Computed values

1. gaseous CoI(CO), name: carbonyliodocobalt: binary-encounter-Bethe (BEB) theory on Hartree-Fock orbitals with an ωB97M-V threshold (remark: not checked against measurements; its ionization threshold is unsure; Hartree-Fock's electronic state may differ from DFT's) total electron-impact ionization cross section at 70 eV 10.3 Å², total electron-impact ionization cross section at 100 eV 9.97 Å², total electron-impact ionization cross section at 200 eV 8.06 Å², total electron-impact ionization cross section at 500 eV 4.93 Å², total electron-impact ionization cross section at 1000 eV 3.07 Å²
2. gaseous SiFBrI, name: bromofluoroiodosilyl radical: binary-encounter-Bethe (BEB) theory on Hartree-Fock orbitals with an ωB97M-V threshold (remark: not checked against measurements) total electron-impact ionization cross section at 70 eV 12.2 Å², total electron-impact ionization cross section at 100 eV 11.5 Å², total electron-impact ionization cross section at 200 eV 8.74 Å², total electron-impact ionization cross section at 500 eV 4.99 Å², total electron-impact ionization cross section at 1000 eV 2.99 Å²
3. gaseous CH2ClI, name: chloroiodomethane: binary-encounter-Bethe (BEB) theory on Hartree-Fock orbitals with an ωB97M-V threshold (remark: not checked against measurements) total electron-impact ionization cross section at 70 eV 11.0 Å², total electron-impact ionization cross section at 100 eV 10.3 Å², total electron-impact ionization cross section at 200 eV 7.74 Å², total electron-impact ionization cross section at 500 eV 4.35 Å², total electron-impact ionization cross section at 1000 eV 2.59 Å²
4. gaseous SiH2Me, name: dihydrido(methyl)silicon: binary-encounter-Bethe (BEB) theory on Hartree-Fock orbitals with an ωB97M-V threshold (remark: not checked against measurements) total electron-impact ionization cross section at 70 eV 7.30 Å², total electron-impact ionization cross section at 100 eV 6.84 Å², total electron-impact ionization cross section at 200 eV 5.13 Å², total electron-impact ionization cross section at 500 eV 2.88 Å², total electron-impact ionization cross section at 1000 eV 1.71 Å²
5. gaseous PtS, name: platinum monosulfide: binary-encounter-Bethe (BEB) theory on Hartree-Fock orbitals with an ωB97M-V threshold (remark: not checked against measurements; Hartree-Fock's electronic state may differ from DFT's) total electron-impact ionization cross section at 70 eV 9.95 Å², total electron-impact ionization cross section at 100 eV 9.57 Å², total electron-impact ionization cross section at 200 eV 7.56 Å², total electron-impact ionization cross section at 500 eV 4.45 Å², total electron-impact ionization cross section at 1000 eV 2.70 Å²
6. gaseous AlEt3, name: triethylaluminium: binary-encounter-Bethe (BEB) theory on Hartree-Fock orbitals with an ωB97M-V threshold (remark: not checked against measurements) total electron-impact ionization cross section at 70 eV 20.5 Å², total electron-impact ionization cross section at 100 eV 19.7 Å², total electron-impact ionization cross section at 200 eV 15.3 Å², total electron-impact ionization cross section at 500 eV 8.77 Å², total electron-impact ionization cross section at 1000 eV 5.27 Å²
7. gaseous BCl(NMe2)2, name: chlorobis(dimethylamino)borane: binary-encounter-Bethe (BEB) theory on Hartree-Fock orbitals with an ωB97M-V threshold (remark: not checked against measurements) total electron-impact ionization cross section at 70 eV 19.9 Å², total electron-impact ionization cross section at 100 eV 19.4 Å², total electron-impact ionization cross section at 200 eV 15.5 Å², total electron-impact ionization cross section at 500 eV 9.07 Å², total electron-impact ionization cross section at 1000 eV 5.50 Å²
8. gaseous In(CH2SiMe3)Cl2, name: dichloro(trimethylsilylmethyl)indium: binary-encounter-Bethe (BEB) theory on Hartree-Fock orbitals with an ωB97M-V threshold (remark: not checked against measurements) total electron-impact ionization cross section at 70 eV 23.5 Å², total electron-impact ionization cross section at 100 eV 22.8 Å², total electron-impact ionization cross section at 200 eV 18.1 Å², total electron-impact ionization cross section at 500 eV 10.6 Å², total electron-impact ionization cross section at 1000 eV 6.45 Å²